Simulation summary

Al₂Ni₄ZrSc in P6̄m2, (101̄0)-oriented surface, outermost layer a half-occupied layer of Al, subsurface ZrNi₂
functional: r²SCAN
work function φ: 4.02 eV

HoS in Fm-3m, (111) surface, ending in half a plane of S over Ho
functional: r²SCAN
work function φ: 4.44 eV

ZnSc₃N in Pm3̄m, (111)-oriented surface, outermost layer Sc₃Zn, subsurface N
functional: r²SCAN
work function φ: 4.19 eV

Zr₈N₇ in C2/m, (100)-oriented surface, outermost layer 3 N, subsurface 4 Zr
functional: r²SCAN
work function φ: 5.19 eV

Bi₂SnZn in I4̄2d, (110)-oriented surface, outermost layer Bi, subsurface ZnSn
functional: r2SCAN+rVV10
work function φ: 4.35 eV

Ti4GeSi7 in I212121, (011) surface, ending in TiSi2 over TiSi2 and TiGeSi
functional: r²SCAN
work function φ: 4.07 eV

Al₂FeMn in I4/mmm, (001)-oriented surface, outermost layer a half-occupied layer of Al, subsurface MnFe
functional: r²SCAN
work function φ: 4.29 eV

tetragonal Mo2B in I4/mcm, (001) surface, ending in half a plane of B over 2 Mo
functional: r²SCAN
work function φ: 4.97 eV